Calculated properties

When KSeO$_{2}$F (P2$_{1}$/m, #11) (-0.8% uniaxial strain along [100]) is calculated with optB86b-vdW, the calculated band-gap energy is 3.8 eV.
We ran LDA on La3CSb (Pm-3m) and found that its ΔE$_{f}$ is -0.5 eV per atom.
We ran PBEsol on ordered VCoSi$_{0.25}$Ge$_{0.75}$ (P$\bar{4}$3m, #215) and found that its V/N is 13 Å³ per atom.
We ran MACE-MPA-0 (machine-learned potential) on Sr2PtO4 (Cmmm) (remark: without LO-TO splitting) and found that its highest-frequency Γ mode without LO–TO splitting is 495 cm^-1.
When ordered Sr$_{0.5}$Ca$_{0.5}$W$_{0.5}$Mo$_{0.5}$O$_{4}$ (I$\bar{4}$, #82) is calculated with DD-RSH-CAM+SOC, the calculated band-gap energy is 7.2 eV.
We ran PBEsol+DMFT on B2 RhAl and found that its largest long-lived d-shell local moment in the paramagnetic state is 0.058 μ_B, its highest instantaneous on-site magnetic moment of the d electrons is 1.120 μ_B and its quasiparticle mass renormalisation is 1.074.
When Ge$_{7}$S$_{2}$Se$_{2}$Te$_{3}$ (C2/m, #12) is calculated with r2SCAN, the mass per unit volume is 5.555 g/cm^3, the mean NN distance is 2.728 Å, the a-axis length is 18.06 Å, the length of lattice vector b is 4.029 Å, the lattice parameter c is 9.838 Å and the β (conventional cell) is 111.6 degrees.
When CdIn$_{2}$SiO$_{6}$ (R$\bar{3}$, #148) is calculated with SCAN (remark: doubtful: it includes the strain energy of another functional's geometry), the ΔE$_{f}$ is -2.0 eV per atom.
We ran LDA on CdSiF$_{6}$ (R$\bar{3}$, #148) and found that its relative permittivity ε$_{r}$ (electronic contribution, averaged over directions) is 2.261, its n$_{∞}$ (orientational average) is 1.504 and its birefringence (n$_{e}$ − n$_{o}$) is 0.011.
We ran PET-OMat-S+D3(BJ) (machine-learned potential) on AsSeBr (P6$_{3}$mc, #186) and found that its polycrystalline shear modulus in the Voigt-Reuss-Hill approximation is 13.18 GPa, its VRH Young's modulus is 33.10 GPa, its elastic stiffness c11 is 66.76 GPa, its elastic stiffness c12 is 22.60 GPa, its elastic stiffness c13 is 8.23 GPa and its elastic stiffness c33 is 23.51 GPa.
When ordered Cd$_{0.8}$Hg$_{0.2}$S$_{0.6}$Se$_{0.4}$ (Imm2, #44) is calculated with PBEsol, the ΔE$_{f}$ is -0.5 eV per atom.
We ran r2SCAN on MoPt2-type WPt$_{2}$ (at 4 GPa) and found that its longest Pt bond length in the first coordination shell is 2.800 Å and its relative volume change is -1.230 %.